First-principles data

According to r²SCAN+rVV10, BiSiTe<sub>3</sub> in R-3 has an average volume per atom of 34 A^3/atom.
According to r2SCAN meta-GGA, Cs<sub>5</sub>Se<sub>2</sub>I in I4/mcm has a magnetization M of 0.0 Bohr magnetons per atom.